CsNaCdTe2 [I-4m2, No. 119] by DFT-LDA → formation energy per atom -0.8 eV per atom
AlGa2B2P5 [Imm2, No. 44] by GGA-PBEsol → formation energy per atom -0.3 eV per atom
CdBe4Te5 [I-4m2, No. 119] by GGA-PBEsol → formation energy per atom -0.3 eV per atom
Ta4Nb3 [I4/mmm, No. 139] by MS-PBEl → formation energy per atom 0.0 eV per atom
BaIn2H2 [P-3m1, No. 164] by GGA-PBEsol → formation energy per atom -0.4 eV per atom
Mg3HgS4 [P-43m] by MS0 → formation energy per atom -1.2 eV per atom
WZnAl2 [I-4m2, No. 119] by WC → formation energy per atom -0.1 eV per atom
Mo4AlSnC2 [P-6m2, No. 187] by SCAN+rVV10 (remark: doubtful: it includes the strain energy of another functional's geometry) → formation energy per atom 0.0 eV per atom
Sc6Cu4AlIn [I4/mmm] by vdW-DF3-opt2 → formation energy per atom -0.4 eV per atom
LiHfIrGe [F-43m, No. 216] by PET-MAD-S 1.6 (machine-learned potential) → formation energy per atom -0.7 eV per atom
CdGe2ZnO4 [Pm, No. 6] by GGA-PBEsol → formation energy per atom -1.2 eV per atom
ScHfZr2 [Cmmm] by PET-MAD-S 1.6 (machine-learned potential) → formation energy per atom 0.1 eV per atom
RuIrGeSi [Cmmm] by GGA-PBEsol → formation energy per atom -0.4 eV per atom
TiPd5Si4 [P4/mmm, No. 123] by HSE → formation energy per atom -0.5 eV per atom
Sr3BiO [Pm-3m, No. 221] by HSE → formation energy per atom -1.5 eV per atom
BaIrNiAu [R3m, No. 160] by r²SCAN → formation energy per atom -0.2 eV per atom
Pb4SiGe3 [P3m1, No. 156] by PET-OMAD-S (machine-learned potential) → formation energy per atom 0.3 eV per atom
HfTa3Pd2Si4 [Cm, No. 8] by HSE → formation energy per atom -0.8 eV per atom
cubic WSnO4 by DFT-LDA (remark: doubtful: it includes the strain energy of another functional's geometry) → formation energy per atom -2.1 eV per atom [experimental value: WSnO4 (phase not stated): formation enthalpy = -1163 kJ/mol (298 K)]
Ti2Ta5Nb [I4/mmm, No. 139] by HSE → formation energy per atom 0.1 eV per atom
Sr2CaMgZn2N4 [Amm2, No. 38] by PET-OMAD-S (machine-learned potential) → formation energy per atom -0.6 eV per atom
TiPtAl5 [P4/mmm, No. 123] by GGA-PBEsol → formation energy per atom -0.5 eV per atom
PbZn2HgSe2Te2 [Cm] by PET-OMat-S (machine-learned potential) → formation energy per atom -0.4 eV per atom
ZnCdSe2 [P-4m2, No. 115] by PET-OMat-S (machine-learned potential) → formation energy per atom -0.7 eV per atom
Sr2ZnO3 [Immm, No. 71] by r²SCAN → formation energy per atom -2.4 eV per atom
TiIrRuSn [I-4m2, No. 119] by GGA-PBEsol → formation energy per atom -0.6 eV per atom
Sr3W2O9 [R-3m, No. 166] by DFT-LDA → formation energy per atom -3.1 eV per atom
ScInTe3 [Cmc2_1, No. 36] by r2SCAN+D3(BJ) → formation energy per atom -0.9 eV per atom
YRh4CuGa2 [P4/mmm, No. 123] by HSE (remark: doubtful: it includes the strain energy of another functional's geometry) → formation energy per atom -0.8 eV per atom
V2Se5 [C2/c, No. 15] by GGA-PBEsol → formation energy per atom -0.5 eV per atom
TaSnSe2 [P-6m2, No. 187] by r²SCAN → formation energy per atom -0.7 eV per atom
LaAgPdIn [R3m, No. 160] by LAK (remark: doubtful: it includes the strain energy of another functional's geometry) → formation energy per atom -0.5 eV per atom